| Crystal | Symmetry | Case | Method | Remark | Calculated bandgap [eV] | measured |
|---|---|---|---|---|---|---|
| Ag2TeBr6 | R-3 | - | HSE06+D3(BJ) | - | 2.9 | - |
| MgCd3S3Se | Fmmm | - | SCAN+rVV10 | - | 0.4 | - |
| C6HBr2N3O6 | C2 | external pressure of 4.5 GPa | HSE06+D3(BJ) | - | 3.2 | - |
| Cu4MnTe4 | I-42m | - | r²SCAN | - | 0.0 | - |
| Zr3Zn4Si2 | P-62m | - | r²SCAN | - | 0.0 | - |
| Ca2PdH4 | I4/mmm | - | SOGGA11 | - | 0.3 | - |
| Al5PBi2Sb2 | I-4m2 | - | HSE06 | - | 0.9 | - |
| Sc2O | P-3m1 | - | WC | - | 0.0 | - |
| HfNi2Zn | P4/mmm | - | HSE06 | - | 0.0 | - |
| Ru3CuAl4 | Cmmm | - | HSE06 | - | 0.0 | - |
| DyRuNi | Imma | - | BEEF-vdW | - | 0.0 | - |
| Hg2Cd4S3Se3 | P3m1 | - | GW (G0W0 from r2SCAN) | - | 0.8 | - |
| WMo3Se3Te5 | P3m1 | biaxial ε_∥ = +1.5%, (0001) plane | LDA | doubtful: the gap is so narrow that the bands may be crossed or inverted | 0.0 | - |
| Hf4ZrS8Te2 | C2/m | - | HSE06+D3(BJ) | - | 0.4 | - |
| NiSi2P3 | Imm2 | +3% uniaxial strain along [001] | PBEsol+DMFT | - | 0.0 | - |
| NbNi2Pt3Al2 | P3m1 | - | HSE06 | - | 0.0 | - |
| Ag3Sn2 | C2/m | - | r²SCAN | - | 0.0 | - |
| Sn3S2Se2Te2 | P3m1 | P3m1 order with 0% unlike pairs | r2SCAN-L | - | 0.0 | - |
| Ga3Al2As5 | I-4m2 | biaxial ε_∥ = +2%, (001) plane | HSE06 | doubtful: the k-mesh, or the interpolation on it, may be too coarse | 1.5 | Al0.40Ga0.60As (alloy, F-43m): band gap 1.92 eV (film, 296 K, band-edge photoluminescence peak energy, composition by AES) |
| Ir21B6Sn2 | Fm-3m | at 5 GPa | r²SCAN | - | 0.0 | - |
| α-arsenic(III) telluride | - | biaxial ε_∥ = -0.8%, (100) plane | HSE06+D3 | - | 0.8 | unstrained As2Te3 (C2/m): band gap 1.0 eV (298 K) |
| CmO2 | Fm-3m | - | EV93 | doubtful | 0.0 | - |
| AuCu2Sn3 | P63/mmc | - | PBEsol | - | 0.0 | - |
| SrLaAgSe3 | C2/m | biaxial ε_∥ = -1.5%, (010) plane | HSEsol | - | 1.7 | - |